trigonal LuMn5Te8 in #156; r2SCAN+rVV10; computed band gap 0.08 eV